Calculated properties

Task: estimate the HSE06-D3(BJ)//r2SCAN+rVV10 result for (1-ethyl-1,4-cyclohexadiene)(ethylbenzene)ruthenium adsorbed on amorphous SiO2 with 4.1 F per nm² (1.45 nm² cell) (remark: not checked against measurements; crowded by its periodic images; one patch of a glass that a learned potential made; the slab has a lower form).
Answer: molecular adsorption energy (negative if bound) -0.96 eV

Task: estimate the optB88-vdW//r2SCAN+rVV10 result for an inhibitor layer of pinacolborane (bound by HBpin → BC6H12O2* + ½ H2) on Mo (110), bare (A = 1.54 nm² per cell) (remark: r2SCAN+rVV10 missed its lab check on layers' densities and losses).
Answer: reaction energy per added molecule (from 0 to 0.7 per nm²) -1.34 eV

Q: What does transition-state theory on r2SCAN+rVV10 give for H2O adsorbed on a full inhibitor layer of (dimethylamino)dimethyl(octyl)silane (bound by SiMe2(nOct)(NMe2) → SiC11H26N* + CH3*; 1.3 per nm²) on W (110), bare (A = 1.48 nm², P = 10 Pa) (remark: this method missed its lab check on layers' densities and losses)?
A: The log10 of the equilibrium fractional coverage by the intact molecule, ignoring reactions (250 °C) is -8.9.

Task: estimate the transition-state theory on HSE06-D3(BJ)//r2SCAN+rVV10 result for tris(cyclopentadienyl)lanthanum adsorbed on a full inhibitor layer of aniline (bound by aniline + OH* → C6H6N* + H2O; 4.2 per nm²) on a-HfO2 (6.7 OH/nm²) (A = 1.19 nm² per cell) (remark: not checked against measurements; one patch of a glass that a learned potential made; with estimated vibrations).
Answer: Arrhenius activation energy of molecular desorption (250 °C) 0.82 eV, log10 of the rate constant of molecular desorption in s⁻¹ (150 °C) 7.8, log10 of the rate constant of molecular desorption in s⁻¹ (250 °C) 9.7 and log10 of the rate constant of molecular desorption in s⁻¹ (350 °C) 10.9